the reaction N2H4* → NH2NH* + H* on Ru(0001) precovered with 1.3 dmpd per nm², 1.59 nm² cell, dmpd: 2,4-dimethylpentadienyl by harmonic transition-state theory on optB88-vdW//rev-vdW-DF2 (remark: the same calculation in rev-vdW-DF2 missed its lab check on clean surfaces' barriers; any barrier to entering the layer is left out) => log₁₀ of the reaction probability per gas-surface collision at 300 °C, without blocking by the layer 0.0
reaction Rh(MeCp)(chd)* → Rh(chd)* + (MeCp)* on Rh(111) precovered with 7.6 O per nm², 1.57 nm² cell, chd: 1,3-cyclohexadiene by harmonic transition-state theory on RPBE//rev-vdW-DF2 (remark: the layer has a lower arrangement that the search missed; the search may have missed a lower arrangement of the layer; any barrier to entering the layer is left out; may be too fast, as any rise to the separated fragments isn't counted) => log₁₀ of the reaction probability per gas-surface collision at 300 °C, without blocking by the layer -20.9
the reaction CH3CH2I* → C2H5* + I* on Mo(110) precovered with 2.7 CH2CHCH2 per nm², 1.12 nm² cell by harmonic transition-state theory on RPBE//rev-vdW-DF2 (remark: any barrier to entering the layer is left out) => log₁₀ of the reaction probability per gas-surface collision at 300 °C, without blocking by the layer -5.2
reaction Ir(hfac)(CO)2* → Ir(CO)2* + hfac* on Ir(111) precovered with 11.2 Al per nm², 1.61 nm² cell, hfac: hexafluoroacetylacetonate by harmonic transition-state theory on RPBE//rev-vdW-DF2 (remark: the surface itself rearranges; the search may have missed a lower arrangement of the layer; the saddle is mainly another motion than the bond's breaking; may be too fast, as any rise to the separated fragments isn't counted; further bonds break past the saddle) => log10 of the fraction of gas-phase collisions with the surface that lead to reaction at 300 °C 0.0